{"formula": "Bi2ZnO6", "sg": "C2", "xc": "DFT-PBEsol", "mean Bi-site bond distance (CN = 2) [angstrom]": 2.092}
{"formula": "BiCrS2", "sg": "C2/m", "xc": "DFT-r2SCAN", "mean Bi-site bond distance (CN = 2) [angstrom]": 2.806}